formula, symmetry, system, functional, remark, E_f [eV/atom]
CoFe5Mn2Hf4, No. 12, -, PBEsol, -, -0.34
ZrSn2Se6, R-3, "sheet, 1 layer", BEEF-vdW, doubtful: it includes the strain energy of another functional's geometry, -0.54
NiCuO2, No. 98, -, rev-vdW-DF2, doubtful: it includes the strain energy of another functional's geometry, -0.87
Ca2GeS4, No. 70, -, LDA, doubtful: it includes the strain energy of another functional's geometry, -1.46
Mg2CdTe3, Cc, -, PBEsol, -, -0.68
Al2Ga4Ag2Mg3, No. 164, -, BEEF-vdW, doubtful: it includes the strain energy of another functional's geometry, -0.03
ordered LaAs0.5Sb0.5, No. 123, -, r2SCAN+D3(BJ)-ATM, -, -1.64
CuZrSi2, No. 129, -, MACE-MPA-0 (machine-learned potential), -, -0.55
GaAuSc, No. 194, -, r2SCAN+SOC, doubtful: it includes the strain energy of another functional's geometry, -0.83
CdZn3S4, R3m, -, HSE06, -, -0.90
RuMo2TiN4, No. 164, -, HSE06, doubtful: it includes the strain energy of another functional's geometry, -0.44
SnCuPdSc, No. 216, -, r2SCAN, -, -0.64
La3NPSb, No. 11, -, vdW-DF3-opt1, doubtful: it includes the strain energy of another functional's geometry, -1.39
Ge3SeTe2, No. 156, -, LDA, doubtful: it includes the strain energy of another functional's geometry, -0.11
Cr4InAlC2, P-6m2, -, BEEF-vdW, doubtful: it includes the strain energy of another functional's geometry, -0.03
Rb4CuAu3O8, Cm, -, r2SCAN, -, -0.97
Ge2Te2S, Cmc21, -, MACE-MPA-0 (machine-learned potential), -, -0.14
Ba2SiTe4, No. 11, -, HSE06, -, -1.25
BiCo3La3, No. 176, -, r2SCAN, -, -0.32
LaGaN2, P3121, -, r2SCAN, -, -1.13
CuLa4Mg, No. 123, -, PET-OMAD-S (machine-learned potential), doubtful: it relaxed to a cell whose proportions differ from the given one's by over 8%, -0.16
SnGeS2Se2, Cm, "sheet, 1 layer", SevenNet-0+D3(BJ) (machine-learned potential), -, -0.32
AgCu2Al, Pmmn, -, PBEsol, -, -0.12
MgHg2S3, Cmc21, -, r2SCAN+rVV10+SOC, doubtful: it includes the strain energy of another functional's geometry, -0.74